| compound | symmetry | theory | reflectivity for light of wavelength 450 nm [%] | reflectivity for light of wavelength 550 nm [%] | reflectivity for light of wavelength 633 nm [%] | reflectivity for light of wavelength 650 nm [%] |
|---|---|---|---|---|---|---|
| Y2ScMgC | P4/mmm, no. 123 | r²SCAN | 49 | 44 | 44 | 43 |
| Ag6Zn5In | Cmmm, no. 65 | r²SCAN | 68 | 70 | 73 | 74 |
| HfTiCAs | P-3m1 | r²SCAN | 43 | 45 | 43 | 44 |
| Au6Zn8Ga | R-3, no. 148 | r²SCAN | 62 | 63 | 66 | 66 |
| Nb4Ru5Ir4 | I4/m, no. 87 | r²SCAN | 63 | 63 | 64 | 65 |
| Zr6CoAs2 | P-62m, no. 189 | r²SCAN | 50 | 54 | 53 | 54 |
| Zr6CoSb2 | P-62m, no. 189 | r²SCAN | 45 | 53 | 52 | 52 |
| Li3Ni4Ge4 | I-43m, no. 217 | r²SCAN | 54 | 53 | 43 | 44 |